Simulation summary

GaP containing 6×10¹⁵ beryllium atoms per cm³ and subjected to +0.6% strain was studied in VASP (PBEsol), where its BE equals 43.0 meV, its √⟨r²⟩ equals 2.59 nm and its freeze-out temperature equals 101 K.
cadmium-doped InP (dopant concentration 3×10¹⁶/cm³, strain −0.25%) was studied in VASP (r2SCAN), where its BE equals 47.0 meV, its √⟨r²⟩ equals 2.32 nm and its freeze-out temperature equals 130 K.
Within VASP (PBEsol), Si with 3×10¹⁴ cm⁻³ B at +0.6% strain is found to have a BE of 32.9 meV, a √⟨r²⟩ of 3.15 nm and a freeze-out temperature of 56.8 K.
+0.48%-strained GaAs with germanium doping of 2×10¹³ cm⁻³ was studied in effective-mass theory with HSE06 parameters and dopant level, where its BE equals 27.1 meV and its √⟨r²⟩ equals 3.55 nm.
phosphorus-doped SiC (dopant concentration 1×10¹⁶/cm³, strain +0.6%) was studied in effective-mass theory with HSE06 parameters and dopant level, where its BE equals 43.3 meV and its √⟨r²⟩ equals 3.02 nm.
+0.15%-strained SiC with nitrogen doping of 3×10¹³ cm⁻³ was studied in effective-mass theory with HSE06 parameters and dopant level, where its BE equals 44.9 meV.
Within VASP (PBEsol), P-doped Si with a dopant concentration of 3×10¹⁴/cm³ and −0.55% strain is found to have a BE of 34.1 meV, a √⟨r²⟩ of 3.30 nm and a freeze-out temperature of 51.5 K.
Within effective-mass theory with HSE06 parameters and dopant level, Si with 4×10¹³ cm⁻³ Al at +0.6% strain is found to have a BE of 39.9 meV.
As-doped Si with a dopant concentration of 6×10¹⁴/cm³ and +0.1% strain was studied in VASP (PBEsol), where its BE equals 35.6 meV, its √⟨r²⟩ equals 3.07 nm and its freeze-out temperature equals 59.2 K.
Sb-doped Si with a dopant concentration of 7.5×10¹⁴/cm³ and −0.1% strain was studied in VASP (r2SCAN), where its BE equals 35.9 meV, its √⟨r²⟩ equals 3.12 nm and its freeze-out temperature equals 59.0 K.
Within effective-mass theory with HSE06 parameters and dopant level, +0.6%-strained InP with carbon doping of 4×10¹³ cm⁻³ is found to have a BE of 35.8 meV.
silicon doped with 2×10¹³ cm⁻³ of gallium at a strain of +0.32% was studied in effective-mass theory with HSE06 parameters and dopant level, where its BE equals 46.2 meV.
GaAs containing 1.5×10¹⁴ Hg atoms/cm³ and strained by +0.6% was studied in VASP (r2SCAN), where its BE equals 31.2 meV, its √⟨r²⟩ equals 3.11 nm and its freeze-out temperature equals 52.8 K.
+0.6%-strained InP with magnesium doping of 1×10¹³ cm⁻³ was studied in VASP (r2SCAN), where its BE equals 31.6 meV, its √⟨r²⟩ equals 3.12 nm and its freeze-out temperature equals 38.4 K.
GaP with 1×10¹³ cm⁻³ Mg at +0.44% strain was studied in VASP (PBEsol), where its BE equals 44.4 meV and its √⟨r²⟩ equals 2.55 nm.
Within VASP (PBEsol), GaP containing 1.2×10¹⁵ cadmium atoms per cm³ and subjected to +0.52% strain is found to have a BE of 58.6 meV and a √⟨r²⟩ of 2.01 nm.